First-principles data

We ran CCSD(T)//ωB97X-D3(BJ) on gaseous BHEt (name: ethylhydridoboron) (remark: not checked against measurements) and found that its vertical ionization energy is 7.86 eV.

When an O atom (bonded to Si and 2 Ni of the surface) of reacted O3 (split into O (on Si) and 2 × O (on Ni and Si)) on bare NiSi(010), in the setting Pnma, whose b is the shortest axis (coverage 0.89 per nm²) is calculated with r²SCAN on r²SCAN+rVV10 geometries (remark: the thin slab distorts; the surface is metastable, as it has a lower form; other products may be lower), the atoms-in-molecules (AIM) charge on O in the ground state is -1.37 e, the Q_Bader of O (final state, incl. core-hole charge) is -0.88 e and the adsorbate Bader electron gain in the core-hole state (overstates charge transfer) is 0.53.

We ran ωB97M-V//ωB97X-D3(BJ) on the gas-phase dissociative ionization e⁻ + HNMe2 → NMe2⁺ + H + 2 e⁻ (parent molecule: dimethylamine) (remark: a ground state's spin is unsure; the ion is taken intact, though it has a lower isomer) and found that its 0 K thermochemical threshold energy is 12.74 eV.

We ran r²SCAN+rVV10 on the reaction SiH2Cl2(g) → SiH2Cl* + Cl* (dissociative adsorption; SiH2Cl goes to the Sn atom and Cl to the Si atom) at the two atoms of one dimer (bare Si and bare Sn) on otherwise hydrogen-terminated Si(001) 2x1 surface (2.36 nm² cell) and found that its ZPE(TS) − ZPE(adsorbed state) is -0.02 eV, its ΔE_ZPE of the TS with respect to the separated reactants is -0.01 eV, its zero-point vibrational energy (ZPVE) correction to the adsorption energy of the reactant before it reacts is 0.01 eV and its change in the product's energy relative to the separated reactants on including ZPE is 0.01 eV.

We ran LAK on r²SCAN geometries on a Ga atom (neighbours O at 1.83, 1.91, 1.92 and 1.95 Å; nearest metal Zn at 2.78 Å; 1.81 Å from the defect) at an O vacancy (charge +1; the missing O was bonded to 2 Ga and 2 Zn; nearest metals Ga at 1.8 Å, Ga at 1.8 Å, Zn at 2.3 Å, Zn at 2.4 Å and Zn at 3.5 Å) in amorphous Ga-Zn oxide (Ga:Zn = 1:1) (remark: not checked against measurements; a learned potential made the glass; the isotropic part lacks core polarization; this form is never the stable one in HSE06) and found that its isotropic ⁶⁹Ga hyperfine interaction A_iso is 157 MHz, its ⁶⁹Ga hyperfine tensor principal component with the smallest absolute value is 144 MHz, its intermediate-magnitude principal value of the ⁶⁹Ga hyperfine tensor is 147 MHz and its largest-magnitude principal value of the ⁶⁹Ga hyperfine tensor is 180 MHz.

We ran r²SCAN-D4//ωB97X-D3(BJ) on the gas-phase bond fission of PFCl yielding PF + Cl (remark: not checked against measurements) and found that its bond dissociation energy (BDE) at 0 K is 3.58 eV.

When the reaction CoCl2(g) + CH3OH(g) → Co(s) + HCHO(g) + 2 HCl(g) is calculated with rev-vdW-DF2 (remark: this method missed its lab check, putting depositions too far uphill), the ΔE_rxn (electronic) is -0.33 eV, the ΔG at 200 °C with each gas at 1 bar is -1.02 eV, the ΔG at 300 °C with each gas at 1 bar is -1.12 eV and the ΔG at 400 °C with each gas at 1 bar is -1.21 eV.

We ran r²SCAN with HSE06 band edges on substitutional Na on the Y site in rhombohedral yttrium oxyfluoride (R-3m, no. 166) (in the growth that favours it most, with chemical potentials relative to the elements of -2.4 eV for Na and -8.04 eV for Y) (remark: not checked against measurements) and found that its E_form at the VBM (q = 0) is 3.67 eV, its E_form at the VBM (q = -1) is 5.26 eV, its E_form at the VBM (q = -2) is 6.97 eV and its formation energy with the Fermi level at midgap is 0.33 eV.

We ran RPBE//rev-vdW-DF2 on the reaction RhCp(CO)2(g) + 5 NH3(g) → Rh(s) + 5 HCN(g) + 2 CO(g) + 15/2 H2(g) (remark: this method missed its lab check, putting depositions too far uphill) and found that its ΔE_rxn (electronic) is 10.85 eV, its ΔG at 200 °C with each gas at 1 bar is 3.55 eV, its ΔG at 300 °C with each gas at 1 bar is 2.41 eV and its ΔG at 400 °C with each gas at 1 bar is 1.25 eV.

We ran B2GP-PLYP-D3(BJ)//ωB97X-D3(BJ) on the gas-phase dissociative ionization e⁻ + MoPhF5 → MoF5 + Ph⁺ + 2 e⁻ (remark: not checked against measurements) and found that its 0 K thermochemical threshold energy is 9.82 eV.

When substitutional N on one Al site 5.8 Å below the Al-terminated RuAl(100) surface (N relaxes off the site) is calculated with BEEF-vdW on rescaled rev-vdW-DF2 geometries (remark: the same calculation in rev-vdW-DF2 missed its lab check on pure metals), the substitution energy of N for Al (N referenced to gas-phase NH3 minus 3/2 H2, Al to solid Al) is 4.84 eV.

We ran ωB97M-V//ωB97X-D3(BJ) on the gas-phase dissociation SiMeF3 → SiMeF2 + F (remark: not checked against measurements) and found that its bond dissociation energy (BDE) at 0 K is 7.07 eV.

We ran HSE on interstitial Ar in 3C-SiC (F-43m) (remark: the carriers may be the host's own; a lower state may be missing; this method missed its lab check) and found that its most positive stable charge state is 2 e and its lowest charge state that is stable is 0.00 e.

We ran r²SCAN on r²SCAN+rVV10 geometries on a C atom (bonded to H and 2 C) of intact adsorbed acetylacetone (enol) on pristine MgO (100) facet (coverage 0.71 per nm²) (remark: at best metastable, as a reacted form is lower) and found that its atoms-in-molecules (AIM) charge on C in the ground state is -0.10 e.

We ran HSE on ZrIrSn (P-62m, no. 189) (r2SCAN structure) and found that its ballistic conductance per unit area across the (0001) plane is 0.359 ×10¹⁵ S/m², its ballistic conductance per unit area across the (10-10) plane is 0.0376 ×10¹⁵ S/m², its ballistic conductance per unit area across the (11-20) plane is 0.0380 ×10¹⁵ S/m² and its ballistic conductance per unit area across the (10-11) plane is 0.310 ×10¹⁵ S/m².

We ran r²SCAN with HSE06 band edges on substitutional La on the Ta site in B-tantala and found that its lowest charge state that is stable is -2 e.

When reacted SiHMe3 (split into C3H9Si (on O) and H (on O)) on Ir(111)-(2×2) with 0.25 ML of O in fcc sites (coverage 0.98 per nm²) is calculated with r²SCAN on r²SCAN+rVV10 geometries (remark: other products may be lower), the surface work function in the presence of the adsorbate is 4.53 eV.

We ran HISS on an N dangling bond (backed by three Ga) with S in place of the N near the interface of Al2O3 on GaN(0001) (1.3 Å into the GaN from interface 2, the N face, (000-1), of GaN against Al2O3) (remark: one site in one model; not checked against measurements) and found that its passivation reaction energy (negative if exothermic) exchanging atoms with orthorhombic S8 and N2 molecules (Fermi level at mid-gap of GaN) is -1.85 eV.

We ran PBEsol on rescaled r²SCAN geometries on a freestanding 0.69 nm (110) film of PtAl (P213, no. 198) (12 atomic layers, both faces Al-terminated and cut 0.65 Å above the next Al/Pt layer) (remark: not checked against measurements) and found that its E − E_bulk per atom at 0 K is 0.518 eV per atom and its effective surface energy γ_eff at 0 K (excess energy per nominal area) is 1.98 J m-2.

We ran PBEsol ΔSCF on r²SCAN+rVV10 geometries on an N atom (bonded to 2 H and N, and to Ru of the surface) of intact adsorbed N2H4 on Ru(0001) fully covered with fcc-site H (coverage 0.99 per nm²) and found that its Fermi-referenced N 1s XPS binding energy calibrated to a single measured peak is 400.40 eV.

When substitutional Cu on the Al site in sapphire (aluminum oxide) (neutral, 2 unpaired electrons, 1e20 defects/cm³, averaged over directions) is calculated with PBEsol (partly with r²SCAN force constants) + T-matrix and Boltzmann transport (remark: the same calculation in r2SCAN missed its lab check; leaves out scattering by the defect's spin or reorientation), the κL (300 K, boundary MFP 20 nm) is 11.5 W m-1 K-1, the κL (300 K, boundary MFP 100 nm) is 18.5 W m-1 K-1 and the κL (300 K, boundary MFP 1000 nm) is 26.9 W m-1 K-1.

When an isolated pair of neutral Al and Zn atoms (lowest electronic state found, relative to the separate atoms) is calculated with scalar-relativistic CCSD(T) (remark: not checked against measurements), the V(r = 1.1 Å) is 39.15 eV, the V(r = 1.2 Å) is 26.52 eV, the V(r = 1.3 Å) is 18.42 eV, the V(r = 1.4 Å) is 13.01 eV, the V(r = 1.5 Å) is 9.254 eV and the V(r = 1.6 Å) is 6.401 eV.

We ran PBE0-D3(BJ) on r²SCAN+rVV10 geometries on the reaction Si-N + HBr → Si-Br + H-N of one molecule with one Si-N bond in hydrogenated amorphous silicon carbonitride (SiCN:H) with 39% H (modelled as Si36N22C28H54) (at one 1.77 Å bond picked as typical, with the attacked Si bonded to 1 N and 3 C, and the leaving N to 3 Si at angles of 113° and 119° to the bond) (remark: the glass is a bond-switching model; the molecule is no longer intact at the start) and found that its calculated Γ–Γ gap of the periodic cell at the reactant-complex geometry is 5.31 eV.

We ran LAK + Boltzmann transport with a constant mean free path on NbRh (P2/m, no. 10) (r2SCAN structure, axes b < a < c) (remark: not checked against measurements; the lattice has imaginary phonons at 295 K in one or more functionals) and found that its three-axis average of the transverse orbital MR at a field-mean free path product of 100 T nm is 1.9 %, its three-axis average of the transverse orbital MR at a field-mean free path product of 1000 T nm is 46 %, its orbital Δρ/ρ (B ∥ I, three-axis average, Bℓ = 100 T nm) is 0.70 % and its orbital Δρ/ρ (B ∥ I, three-axis average, Bℓ = 1000 T nm) is 15 %.